Computed values

At the r2SCAN meta-GGA level, ordered Mg0.8Hg0.2S (space group I-4) shows a magnetic moment of 0.00 μB/atom. According to revTPSS, PtIr (space group Pmmn) has a magnetic moment of 0.00 μB/atom. At the DFT (PBEsol) level, Th3Ca2Ge3 (space group P6_3/mcm) shows a magnetic moment of 0.00 μB/atom. According to r2SCAN+rVV10, CuCd(OH)Cl2 (space group P-3m1) has a magnetic moment of 0.00 μB/atom. According to r2SCAN meta-GGA, Sn2Ga4Cu3Ni8Ge2 (space group P1) has a magnetic moment of 0.00 μB/atom. According to r2SCAN meta-GGA, AlBe2Os2Si (space group C2) has a magnetic moment of 0.00 μB/atom. At the HSE06 hybrid DFT level, Cd4Si2O7F2 (space group P21/c) shows a magnetic moment of 0.00 μB/atom. According to r2SCAN+U, W4PoO15 (space group P-1) has a magnetic moment of 0.00 μB/atom.